DFT results

formula & space group & system & theory & minimum vertical CB to CB+1 spacing near the CBM (non-SOC HSE06, up to 5 eV) [eV] \\
\hline
Bi12TiO20 & I23 & carriers: electrons & HSE06 & 0.00 \\